DFT results

1. BaGe$_{2}$Li (Pnma): r2SCAN net transport spin polarization along the majority-spin direction 0.0 %, smallest unscreened plasma frequency for any polarisation direction 1.23 eV, largest plasma energy ħω_p along any direction 3.41 eV, ρλ figure of merit 32.5 10⁻¹⁶ Ω m², ρ × λ (best axis) 15.3 10⁻¹⁶ Ω m², resistivity–mean free path product along the least favorable axis 104.0 10⁻¹⁶ Ω m²
2. Ni4PdInP (P4/mmm): PBEsol electron-phonon resistivity at 300 K 12.6 μΩ-cm